Computed values

Within r2SCAN molecular dynamics, the recoil ejection of Ga(OH) from the surface of GaAs(110) with every top-layer Ga capped by one OH group and every top-layer As capped by one H (single trajectory, recoil energy 6.641 eV, whole Ga(OH) group kicked along the outward surface normal, 3 Ga–As bonds to the surface, group's Ga atom 1.94 Å below the topmost atom, 1.35 nm² cell, 0 K) (remark: may be off, as the trajectory didn't conserve energy well) is found to have a magnetic moment within the Ga(OH)'s atomic spheres (at 167.8 fs) of 0.00 μB and a magnetic moment within the Ga(OH)'s atomic spheres (at 232.3 fs) of 0.00 μB.